We ran DFT-r2SCAN on GaCuCa in Imm2 and found that its mean atoms-in-molecules (AIM) basin volume for Ca is 14.0 Å^3, its mean atoms-in-molecules (AIM) basin volume for Cu is 20.8 Å^3 and its mean atoms-in-molecules (AIM) basin volume for Ga is 23.5 Å^3.
We ran r2SCAN+rVV10 on C$_{12}$H$_{16}$Cl$_{3}$N$_{8}$Ru in C2/c and found that its mean net atomic charge of Ru from Bader analysis is 1.41 e, its mean net atomic charge of C from Bader analysis is 0.63 e, its mean net atomic charge of N from Bader analysis is -1.32 e, its mean net atomic charge of H from Bader analysis is 0.22 e and its mean net atomic charge of Cl from Bader analysis is -0.64 e.